[DFT (PBEsol)] Mo₃PtRh₂ in No. 187: calculated energy band gap = 0.00 eV